Simulation summary

## trigonal CsVMoBr₆ [P3m1]
r²SCAN+U results
computed Eg (direct): 2.39 eV

## tetragonal KAuI₄ [I4/mcm]
HSE06 results
computed Eg (direct): 1.01 eV